Calculated properties

Within SevenNet-l3i5 (machine-learned potential), neutral W on the Hf site in HfWN in P3m1, no. 156 (27-atom cell, from the pure elements) is found to have a formation energy of 1.0 eV.
Within DFT-r2SCAN, Ti4Cu9Ag3 in Pm-3m, no. 221 is found to have a volume of 14 Å³/atom.